Within PW91, a nanosheet of VTe2 (vanadium(IV) telluride) (bilayer, 180° twist, Te on top of Te) is found to have a DOS near EF (about ±0.2 eV) of 0.582 states/eV per atom, a DOS spin polarization near EF of 0.32 % and a maximum spin magnetic moment on a single atom of 1.120 μ_B.
A nanosheet of CoO2 (cobalt(IV) oxide) (bilayer, 180° twist, O on top of O) was studied in r2SCAN+D3(BJ), where its DOS near EF (about ±0.2 eV) equals 0.649 states/eV per atom, its DOS spin polarization near EF equals -99.54 %, its maximum spin magnetic moment on a single atom equals 0.720 μ_B and its interlayer binding energy of the bilayer equals 0.230 J/m².
A sheet of NbSe2 (two layers, turned 180°, Se over Nb) was studied in SCAN, where its DOS near EF (about ±0.2 eV) equals 0.859 states/eV per atom.
A nanosheet of GeSb2Se4 (parallel-stacked bilayer with Se directly above non-interfacial Se) was studied in DFT (LDA), where its DOS near EF (about ±0.2 eV) equals 0.122 states/eV per atom.
A nanosheet of TiS2 (titanium disulphide) (bilayer, 180° twist, S on top of S) was studied in vdW-DF-cx, where its DOS near EF (about ±0.2 eV) equals 0.133 states/eV per atom and its interlayer binding energy of the bilayer equals 0.286 J/m².
Within rSCAN, a nanosheet of TaS2 (tantalum disulphide) (180°-twisted bilayer with S in the hollow position) is found to have a DOS near EF (about ±0.2 eV) of 0.721 states/eV per atom.
Within r2SCAN+rVV10, a nanosheet of CrSe2 (chromium diselenide) is found to have a DOS near EF (about ±0.2 eV) of 0.592 states/eV per atom, a DOS spin polarization near EF of 73.95 % and a maximum spin magnetic moment on a single atom of 2.634 μ_B.
A nanosheet of InPN2 (bilayer, 180° twist, N on top of N) was studied in PBE+D3(BJ), where its DOS near EF (about ±0.2 eV) equals 0.212 states/eV per atom and its interlayer binding energy of the bilayer equals 0.389 J/m².